DFT results

Task: estimate the r2SCAN result for a hydrogen interstitial defect adjacent to a tungsten substitutional on hafnium in monoclinic HfO$_2$ (net spin 1 μB at charge 0 and 2 μB at charge -1) (remark: from an extrapolated curve; such values missed their lab check).
Answer: relaxation energy (charge -1, from the geometry of charge 0) 1.08 eV and Huang Rhys factor (charge -1, from the geometry of charge 0) 34

Q: What does HSE06 give for an iron substitutional on zirconium in m-ZrO$_2$ (net spin 4 μB at charge 0 and 5 μB at charge -1) (remark: the spin is unsure; from an extrapolated curve; such values missed their lab check)?
A: The relaxation energy (charge 0, from the geometry of charge -1) is 0.94 eV and the Huang Rhys factor (charge 0, from the geometry of charge -1) is 23.

Task: estimate the HISS result for antisite silicon on the carbon sublattice adjacent to a magnesium substitutional on silicon in 4H-SiC (on the quasi-cubic site of C and the quasi-cubic site of Si, net spin 0 μB at charge 0 and 1 μB at charge -1) (remark: such values missed their lab check).
Answer: relaxation energy (charge 0, from the geometry of charge -1) 0.38 eV, Huang Rhys factor (charge 0, from the geometry of charge -1) 7.7, effective phonon energy (charge 0, along the 0/-1 configuration coordinate) 42 meV, relaxation energy (charge -1, from the geometry of charge 0) 0.42 eV, Huang Rhys factor (charge -1, from the geometry of charge 0) 8.2 and effective phonon energy (charge -1, along the 0/-1 configuration coordinate) 44 meV

Q: What does HISS give for As on Si's site next to interstitial Cl in diamond cubic Si (Fd-3m) (net spin 0 μB at charge +2 and 1 μB at charge +1) (remark: one charge is never the lowest (negative U); the pair isn't bound at some charges; such values missed their lab check)?
A: The relaxation energy (charge +2, from the geometry of charge +1) is 0.32 eV, the Huang Rhys factor (charge +2, from the geometry of charge +1) is 12, the effective phonon energy (charge +2, along the +2/+1 configuration coordinate) is 27 meV, the relaxation energy (charge +1, from the geometry of charge +2) is 0.20 eV, the Huang Rhys factor (charge +1, from the geometry of charge +2) is 9.6 and the effective phonon energy (charge +1, along the +2/+1 configuration coordinate) is 20 meV.

Q: What does r2SCAN give for a chlorine substitutional on oxygen in cubic Y$_2$O$_3$ (net spin 0 μB at charge +1 and 1 μB at charge 0) (remark: such values missed their lab check)?
A: The relaxation energy (charge +1, from the geometry of charge 0) is 1.24 eV, the Huang Rhys factor (charge +1, from the geometry of charge 0) is 33, the effective phonon energy (charge +1, along the +1/0 configuration coordinate) is 32 meV and the effective phonon energy (charge 0, along the +1/0 configuration coordinate) is 33 meV.

Task: estimate the r2SCAN result for a hafnium substitutional on aluminum in theta-Al$_2$O$_3$ (on the Al site with 6 O neighbours at a mean 1.93 Å, net spin 0 μB at charge +1 and 1 μB at charge 0) (remark: such values missed their lab check).
Answer: relaxation energy (charge +1, from the geometry of charge 0) 1.77 eV, Huang Rhys factor (charge +1, from the geometry of charge 0) 42, effective phonon energy (charge +1, along the +1/0 configuration coordinate) 37 meV, effective phonon energy (charge 0, along the +1/0 configuration coordinate) 35 meV and emission width at 0 K (hole capture at charge 0) 0.72 eV

Q: What does r2SCAN give for interstitial B in BN (F-43m) (net spin 0 μB at charge +1 and 1 μB at charge 0, in a metastable form at charge 0) (remark: such values missed their lab check)?
A: The relaxation energy (charge +1, from the geometry of charge 0) is 0.84 eV, the Huang Rhys factor (charge +1, from the geometry of charge 0) is 8.7, the effective phonon energy (charge +1, along the +1/0 configuration coordinate) is 88 meV, the relaxation energy (charge 0, from the geometry of charge +1) is 0.52 eV, the Huang Rhys factor (charge 0, from the geometry of charge +1) is 5.8 and the effective phonon energy (charge 0, along the +1/0 configuration coordinate) is 76 meV.